Simulation summary

hydroxylated m-HfO₂(-111) (terminal OH: 2.3 nm⁻², bridging OH: 2.3 nm⁻²) with 4.6 nm⁻² F replacing OH, recoil ejection of Hf from the surface, kick along the outward normal to the Hf atom, which has 5 Hf-O and 2 Hf-F bonds to the surface and lies 1.19 Å below the highest atom, 1.31 nm² cell at 0 K, one trajectory after a recoil of 22.85 eV, the departing fragment being the kicked atoms with any ligands that hung on them, less any that have broken away by r2SCAN molecular dynamics → E⊥ of the departing fragment at 10.35 fs 20.99 eV, E⊥ of the departing fragment at 22.14 fs 17.07 eV, E⊥ of the departing fragment at 35.44 fs 12.75 eV, E⊥ of the departing fragment at 48.32 fs 9.04 eV, E⊥ of the departing fragment at 67.9 fs 4.68 eV, E⊥ of the departing fragment at 95.57 fs 1.51 eV